DFT results

CoNiCu2 (11-20) surface (space group R-3m), 7.4-Å-thick slab by r2SCAN → density of states within about 0.2 eV of the Fermi level 0.662 states/eV per atom, spin polarisation near the Fermi level -46.58 %, largest spin moment on one atom 2.007 μB
TiCoAl (100) surface (space group I4mm), 4.2-Å-thick slab by BEEF-vdW → density of states within about 0.2 eV of the Fermi level 0.858 states/eV per atom, spin polarisation near the Fermi level -15.34 %, largest spin moment on one atom 1.120 μB
Sc3Se2S (space group Immm) by LDA → density of states within about 0.2 eV of the Fermi level 0.553 states/eV per atom
MgRhSi2 (space group Cmcm), (010) surface, 4.5 Å film by r2SCAN → density of states within about 0.2 eV of the Fermi level 0.753 states/eV per atom
rutile MoO2 (space group P42/mnm), (110) surface, 9.8 Å film by PBEsol → density of states within about 0.2 eV of the Fermi level 0.726 states/eV per atom, spin polarisation near the Fermi level 11.16 %, largest spin moment on one atom 1.017 μB
CaLaS2 (110) surface (space group P4/mmm), 8.6-Å-thick slab by HISS+SOC (remark: doubtful) → density of states within about 0.2 eV of the Fermi level 0.272 states/eV per atom
RbLiHgF6 (space group P312) by PBEsol → density of states within about 0.2 eV of the Fermi level 1.114 states/eV per atom
Pd4Au7 (space group P-1), (010) surface, 9.7 Å film by PBEsol → density of states within about 0.2 eV of the Fermi level 0.422 states/eV per atom
Ti3Al7 (110) surface (space group C2/m), 11.2-Å-thick slab by r2SCAN+rVV10 → density of states within about 0.2 eV of the Fermi level 0.463 states/eV per atom
RbCuCl3 (space group I4/mcm), (100) surface, 14.1 Å film by BEEF-vdW (remark: doubtful: the k-mesh, or the interpolation on it, may be too coarse) → density of states within about 0.2 eV of the Fermi level 0.132 states/eV per atom
PdIn2 (space group I4/mcm) by r2SCAN (remark: doubtful) → density of states within about 0.2 eV of the Fermi level 0.349 states/eV per atom
BaAuGe (11-20) surface (space group P-6m2), 11.1-Å-thick slab by BEEF-vdW → density of states within about 0.2 eV of the Fermi level 0.824 states/eV per atom